Computed values

We ran PBEsol on HSE06 geometries on the hydrogen–lanthanum complex (Hᵢ–La_{Al}) in α-aluminum(III) oxide (charge 0, spin 1/2, about C1 symmetry) (remark: this charge is never the stable one) and found that its net spin on all the Al atoms is 0.03 electrons, its net spin on all the H atoms is 0.61 electrons, its net spin on all the La atoms is 0.00 electrons and its net spin on all the O atoms is 0.36 electrons.